Calculated properties

Crystal & System & Functional & Remark & +1/0 trap level above the Si$_{0.75}$Ge$_{0.25}$ valence band edge [eV] \\
\hline
N on Si's site with added H near the interface of SiO2 on Si0.75Ge0.25(001) strained to Si & at a depth of 2.4 Å in the Si$_{0.75}$Ge$_{0.25}$ from interface 1 & r²SCAN & one site in one model; one charge is only metastable; includes a wider rearrangement of the stack; the same calculation in HSE06 missed its lab check & -0.32 \\